Simulation summary

| compound | space group | theory | result |
|---|---|---|---|
| SrTm2O4 | Pnma | r²SCAN | electrons per atom (filled shells, Tm 5d) 1.2; band centre from the valence band top (filled shells, Tm 5d) -2.11 eV; electrons per atom (filled shells, O 2p) 5.0; band centre from the valence band top (filled shells, O 2p) -1.48 eV |
| AlGePo | R-3m, no. 166 | r2SCAN+rVV10 | nearest neighbours (Al–Ge) 2.45 Å; nearest neighbours (Al–Po) 2.75 Å |
| C7H5Cl2FN2O3 | P-1, no. 2 | HSE | calculated band gap 4.9 eV |
| NO2BF4 | P2_1/c, no. 14 | r2SCAN+rVV10 | distance to the next valence band 0.00 eV |
| Nb3CrBa4O12 | Im-3m, no. 229 | r2SCAN+U | shear modulus 99.1 GPa; Young's modulus 250 GPa; Poisson ratio 0.26; density 6.60 g/cm³; hydrostatic bulk modulus 176 GPa; universal anisotropy index 0.00 |
| Co2Zr2Sc3 | C2/m, no. 12 | r²SCAN | net magnetic moment 0.0 μB per atom |
| K4LaNp3S8 | R-3m | r2SCAN+rVV10 | mean Bader charge (K) 0.80 e; mean Bader charge (La) 1.89 e; mean Bader charge (Np) 1.88 e; mean Bader charge (S) -1.34 e |
| Ra2NiPoO6 | R-3m | r2SCAN+U shifted to the HSE06 gap | refractive index at long wavelengths 2.19; electronic permittivity 4.81; refractive index at 589 nm 2.43; birefringence at long wavelengths 0.058; birefringence at 589 nm 0.082; onset of direct absorption at 1 per μm 2.23 eV |